DFT results

According to RPBE ΔSCF on r2SCAN+rVV10 geometries, a surface Cu atom (bonded to 9 Cu, and to Al of the adsorbate; level with the adsorbate-free surface's top heavy atom; one of 2 alike) beside the adsorbed product of the step AlHMe2 → AlMe2* + H* on bare (111)-oriented copper surface (coverage 1.14 per nm²) (remark: its lab check passed, but had no case like this; the product may have lower forms) has a Cu 2p3/2 core-level binding energy relative to EF (calibrated against one experimental peak) of 932.69 eV and a Cu 2p3/2 core-level shift with respect to the substrate line of -0.12 eV.